DFT results

At the vdW-DF2 level, the (010) surface of TaMn2B4 in Immm (6.2 Å film) shows an electronic DOS in a window of about ±0.2 eV centered on the Fermi energy of 0.509 states/eV per atom, a spin polarization P close to the Fermi level of -2.54 % and a largest local magnetic moment (spin contribution) of 2.371 Bohr magnetons.
According to r²SCAN, Mn<sub>Ni</sub> in Ni<sub>6</sub>ScSi<sub>6</sub> in P-31m (1-in-18 replacement) has a cell length a of 4.912 Å, a unit-cell edge length c of 7.550 Å, a mean distance between the dopant and its 10 nearest neighbours of 2.429 Å and a ΔV<sub>atom</sub>/V<sub>atom</sub> of 0.145 %.
According to r²SCAN, the (010) surface of SnCdTlKTe<sub>4</sub> in I222 (12.6 Å thick film) has an ionisation energy of 5.74 eV.
At the HSE06 level, CuAcOSe in P4/nmm shows a calculated band gap E<sub>g</sub> of 2.41 eV.
At the r2SCAN+SOC level, Zn<sub>Pt</sub> in PtRh<sub>2</sub>Ru in I4/mmm (x_Zn = 20%) shows an electronic DOS in a window of about ±0.4 eV centered on the Fermi energy of 1.033 states/eV per atom.
At the rev-vdW-DF2 level, a freestanding sheet of phosphorus in P-3m1 (2 monolayers) shows an average nearest-neighbor distance ⟨d<sub>NN</sub>⟩ of 2.269 Å, a thickness between the outermost atoms of 5.793 Å and an average layer spacing d<sub>avg</sub> of 4.543 Å.
At the DD-r2SCANH level, Te<sub>Pb</sub> in macedonite (PTO) (1-in-8 replacement) shows a calculated maximum gap around the Fermi energy of 2.485 eV, a calculated E<sub>LUMO</sub> − E<sub>HOMO</sub> of 0.662 eV, a net spin magnetization integrated over the cell of 1.996 Bohr magnetons and a largest local magnetic moment (spin contribution) of 0.290 Bohr magnetons.
According to r²SCAN, H<sub>i</sub><sup>×</sup> in Zn<sub>2</sub>MgSeTe<sub>2</sub> in P3m1 (simulation box of 24 atoms) has a largest atomic shift in the host crystal of 0.651 Å.